Zr2N2O in I4/mmm by HSE06 → mean atomic volume 17.6 Å³/atom
Y8ZnAl2 in C2/m by r2SCAN → theoretical bandgap 0.00 eV